compound & case & theory & remark & result \\
\hline
gas-phase reaction SiH3N(C(CH3)(NCH3))(CH3) → SiHN(C(CH3)(NCH3))(CH3) + H2 & - & rev-vdW-DF2//PBE0-D3(BJ) & the same calculation in ωB97M-V missed its lab check on main-group barriers & enthalpy of activation at 298 K for a single step 200.1 kJ mol⁻¹ \\
vapor-phase conversion of Zn(C$_{2}$H$_{5}$)$_{2}$ and Si$_{2}$H$_{6}$ into ZnH(C$_{2}$H$_{5}$) and CH$_{3}$CH$_{2}$SiH$_{2}$SiH$_{3}$ by exchange of ligands & - & r²SCAN-D4//ωB97X-D3(BJ) & not checked against measurements & Δ‡H at 298 K (singlet PES, referenced to separated reactants) 108.8 kJ mol⁻¹ \\
gas-phase abstraction Ir(MeCp)(cod) + CH3 → Ir(cyclo[CH2CH2CHCHCH2CHCHCH])(MeCp) + CH4 & cod: 1,5-cyclooctadiene & PW6B95-D3(BJ)//ωB97X-D3(BJ) & the same calculation in ωB97M-V missed its lab check on activation energies & enthalpy of the doublet transition state relative to the separated reactants at 298 K 24.7 kJ mol⁻¹ \\
gas-phase reaction WF6 + H2O → WF5(OH) + HF & - & ωB97M(2)//PBE0-D3(BJ) & not checked against measurements; the barrier from the reactants' complex may be much higher & single-step enthalpy of the transition state relative to separated reactants at 298 K 72.2 kJ mol⁻¹ \\
gas-phase reaction Mo(EtCp)(CO)2(NO) + H2 → MoH(CO)2(NO) + EtCpH & - & ωB97M-V//PBE0-D3(BJ) & not checked against measurements; the saddle lies below the separated products; oxidative addition wasn't searched & single-step enthalpy of the transition state relative to separated reactants at 298 K 249.7 kJ mol⁻¹; one-step free-energy barrier at T = 298 K and p = 1 bar, measured from the isolated reactants 282 kJ mol⁻¹; one-step free-energy barrier at T = 500 K and p = 1 bar, measured from the isolated reactants 306 kJ mol⁻¹; one-step free-energy barrier at T = 700 K and p = 1 bar, measured from the isolated reactants 331 kJ mol⁻¹ \\
the gas-phase reaction Si(OEt)4 → SiH(OEt)3 + MeCHO & - & r²SCAN-D4//PBE0-D3(BJ) & not checked against measurements & ΔH‡ (298 K), one step 283.7 kJ mol⁻¹ \\
gas-phase reaction Al(N(CH3)2)2(CH3O) → AlH(N(CH3)2)(CH3O) + CH3NCH2 & - & PBE0-D3(BJ) & the same calculation in ωB97M-V missed its lab check on main-group barriers; the saddle lies below the separated products & enthalpy of activation at 298 K for a single step 170.7 kJ mol⁻¹; activation entropy at 298 K and 1 bar (one step) -1 J/(mol K) \\
protonolysis reaction Ga(CH$_{3}$)$_{3}$(g) + HCOOH(g) → Ga(HCOO)(CH$_{3}$)$_{2}$(g) + CH$_{4}$(g) & - & CCSD(T)//ωB97X-D3(BJ) & the same calculation in ωB97M-V missed its lab check on activation energies; its basis overbinds saddles with such heavy atoms, so the barrier is probably too low & Δ‡H at 298 K (singlet PES, referenced to separated reactants) -26.8 kJ mol⁻¹ \\
gas-phase reaction SnMe3(NEtMe) → SnHMe3 + MeN=CHMe & - & ωB97M-V//PBE0-D3(BJ) & not checked against measurements & ΔH‡ (298 K), one step 243.1 kJ mol⁻¹; activation Gibbs energy ΔG‡ at 298 K and 1 bar for a single step 245 kJ mol⁻¹; activation Gibbs energy ΔG‡ at 500 K and 1 bar for a single step 245 kJ mol⁻¹; activation Gibbs energy ΔG‡ at 700 K and 1 bar for a single step 245 kJ mol⁻¹ \\
gas-phase reaction InMe2Cl + H2O → InMeCl(OH) + CH4 & - & r²SCAN-D4//PBE0-D3(BJ) & not checked against measurements; the barrier from the reactants' complex may be much higher & single-step enthalpy of the transition state relative to separated reactants at 298 K 38.9 kJ mol⁻¹ \\
gas-phase reaction SbH2(NEt2) → SbH3 + EtN=CHMe & - & PBE0-D3(BJ) & not checked against measurements & ΔH‡ (298 K), one step 249.2 kJ mol⁻¹; entropy of activation at 298 K and 1 bar (one step) -3 J/(mol K) \\
gas-phase reaction WBr6 + H2O → WBr5(OH) + HBr & - & ωB97M(2)//PBE0-D3(BJ) & not checked against measurements; the barrier from the reactants' complex may be much higher & single-step enthalpy of the transition state relative to separated reactants at 298 K 79.0 kJ mol⁻¹ \\
gas-phase reaction AlMe2(OMe) → AlHMe2 + HCHO & - & CCSD(T)//PBE0-D3(BJ) & not checked against measurements; the saddle lies below the separated products & ΔH‡ (298 K), one step 191.3 kJ mol⁻¹ \\
gas-phase reaction Ta(OMe)5 + H2 → TaH(OMe)4 + MeOH & - & ωB97M-V//PBE0-D3(BJ) & not checked against measurements; the saddle lies below the separated products & single-step enthalpy of the transition state relative to separated reactants at 298 K 110.5 kJ mol⁻¹; one-step free-energy barrier at T = 298 K and p = 1 bar, measured from the isolated reactants 148 kJ mol⁻¹; one-step free-energy barrier at T = 500 K and p = 1 bar, measured from the isolated reactants 174 kJ mol⁻¹; one-step free-energy barrier at T = 700 K and p = 1 bar, measured from the isolated reactants 202 kJ mol⁻¹ \\
gas-phase reaction Te(OMe)2 + NH3 → Te(NH2)(OMe) + MeOH & - & PBE0-D3(BJ) & not checked against measurements; the barrier from the reactants' complex may be much higher & single-step enthalpy of the transition state relative to separated reactants at 298 K 59.5 kJ mol⁻¹; entropy of activation at 298 K and 1 bar (elementary step, from separated reactants) -159 J/(mol K) \\
gas-phase reaction SiCl3CH3 → SiCl2CH2 + HCl & - & rev-vdW-DF2//PBE0-D3(BJ) & the same calculation in ωB97M-V missed its lab check on main-group barriers; the saddle lies below the separated products & enthalpy of activation at 298 K for a single step 305.6 kJ mol⁻¹ \\